Simulation summary

polar orthorhombic (Pca21) Hf0.5Zr0.5O2 with Ti on 6.25% of the cation sites, (001) film at +1% biaxial strain, one quasi-random Hf15Zr15Ti2O64 cell, uniform polarization reversal with oxygen crossing the cation planes, through Pbcm
functional: r2SCAN+rVV10
remark: this method missed its lab check; real films switch at far lower fields
intrinsic coercive field from the path's steepest slope (forward): 14.6 MV/cm
intrinsic coercive field from the path's steepest slope (backward): 14.7 MV/cm

wurtzite-structure Al₀.₆₇Sc₀.₃₃N with 16.7% of its cation sites occupied by La, (0001) epitaxial film, biaxial strain of -1%, alloy modelled by one Al₂₄Sc₁₆La₈N₄₈ SQS, spatially uniform P reversal passing through hexagonal BN-like layers
functional: LDA
remark: the same calculation in r2SCAN+rVV10 missed its lab check; real films switch at far lower fields
intrinsic coercive field from the path's steepest slope (forward): 27.9 MV/cm
intrinsic coercive field from the path's steepest slope (backward): 35.3 MV/cm

polar orthorhombic (Pca21) Hf0.5Zr0.5O2 with Gd on 6.25% of the cation sites, Ce on 3.12% of the cation sites and compensating vacancies on 1.56% of the O sites, stress-free, one quasi-random Zr15Hf14Gd2CeO63 cell, uniform polarization reversal through the tetragonal structure
functional: LDA
remark: the same calculation in r2SCAN+rVV10 missed its lab check; real films switch at far lower fields
intrinsic coercive field from the path's steepest slope (forward): 8.9 MV/cm
intrinsic coercive field from the path's steepest slope (backward): 4.8 MV/cm

polar orthorhombic (Pca21) ZrO2 with Y on 6.25% of the cation sites, compensating vacancies on 1.56% of the O sites and uncompensated vacancies on 1.56% of the O sites, stress-free, one quasi-random Zr30Y2O62 cell, uniform polarization reversal with oxygen crossing the cation planes, through Pbcm
functional: r2SCAN
remark: the same calculation in r2SCAN+rVV10 missed its lab check; real films switch at far lower fields
intrinsic coercive field from the path's steepest slope (forward): 15.5 MV/cm
intrinsic coercive field from the path's steepest slope (backward): 14.2 MV/cm

HfO₂ in the polar orthorhombic Pca2_1 phase, (011) film, -3% biaxial strain, homogeneous switching via the tetragonal phase
functional: r2SCAN+rVV10
remark: this method missed its lab check; real films switch at far lower fields
intrinsic coercive field from the path's steepest slope (forward): 18.0 MV/cm
intrinsic coercive field from the path's steepest slope (backward): 18.1 MV/cm

polar o-ZrO₂ with 3.12% of the cations replaced by Sr and 1.56% of the O sites left vacant as compensation, at zero stress, one Zr₃₁SrO₆₃ SQS realization, spatially uniform switching, roles of polar and spacer layers exchanged
functional: r2SCAN+rVV10
remark: this method missed its lab check; real films switch at far lower fields
intrinsic coercive field from the path's steepest slope (forward): 8.7 MV/cm
intrinsic coercive field from the path's steepest slope (backward): 7.2 MV/cm

ZrO₂, polar orthorhombic Pca21 structure, O sublattice 3.12% vacant with no charge compensation, Pbcm-mediated uniform switching, O displaced through the metal planes, Zr₃₂O₆₂ supercell, no external stress
functional: r2SCAN
remark: the same calculation in r2SCAN+rVV10 missed its lab check; real films switch at far lower fields
intrinsic coercive field from the path's steepest slope (forward): 13.4 MV/cm
intrinsic coercive field from the path's steepest slope (backward): 13.3 MV/cm

polar orthorhombic ZrO₂ (No. 29) with Y on 12.5% of cation sites, filling adjacent cation planes perpendicular to the b axis one after another, and compensating vacancies on 3.12% of O sites, unstressed, Zr₂₈Y₄O₆₂ simulation cell, uniform polarization switching through a tetragonal intermediate structure
functional: PBEsol
remark: the same calculation in r2SCAN+rVV10 missed its lab check; the polar phase is strongly distorted; includes an atom's hop to another site; real films switch at far lower fields
intrinsic coercive field from the path's steepest slope (forward): 4.8 MV/cm
intrinsic coercive field from the path's steepest slope (backward): 5.4 MV/cm

wurtzite-structure GaN with 16.7% of its cation sites occupied by Lu, (0001) epitaxial film, biaxial strain of -2%, alloy modelled by one Ga₄₀Lu₈N₄₈ SQS, spatially uniform P reversal passing through hexagonal BN-like layers
functional: PBEsol
remark: the same calculation in r2SCAN+rVV10 missed its lab check; real films switch at far lower fields
intrinsic coercive field from the path's steepest slope (forward): 44.2 MV/cm
intrinsic coercive field from the path's steepest slope (backward): 42.8 MV/cm

polar orthorhombic (Pca21) HfO2 with La on 6.25% of the cation sites and W on 3.12% of the cation sites, stress-free, one quasi-random Hf29La2WO64 cell, uniform polarization reversal with the polar and spacer layers swapping roles
functional: r2SCAN
remark: the same calculation in r2SCAN+rVV10 missed its lab check; another path to the same state is lower; real films switch at far lower fields
intrinsic coercive field from the path's steepest slope (forward): 14.6 MV/cm
intrinsic coercive field from the path's steepest slope (backward): 9.8 MV/cm

polar orthorhombic (Pca21) HfO2 with Al on 6.25% of the cation sites, Si on 3.12% of the cation sites and compensating vacancies on 1.56% of the O sites, stress-free, one quasi-random Hf29Al2SiO63 cell, uniform polarization reversal with oxygen crossing the cation planes, through Pbcm
functional: r2SCAN+rVV10
remark: this method missed its lab check; real films switch at far lower fields
intrinsic coercive field from the path's steepest slope (forward): 22.5 MV/cm
intrinsic coercive field from the path's steepest slope (backward): 16.2 MV/cm

polar orthorhombic (Pca21) ZrO2 with Sn on 3.12% of the cation sites and uncompensated vacancies on 1.56% of the O sites, stress-free, one quasi-random Zr31SnO63 cell, uniform polarization reversal with oxygen crossing the cation planes, through Pbcm
functional: PBEsol
remark: the same calculation in r2SCAN+rVV10 missed its lab check; real films switch at far lower fields
intrinsic coercive field from the path's steepest slope (forward): 13.4 MV/cm
intrinsic coercive field from the path's steepest slope (backward): 13.3 MV/cm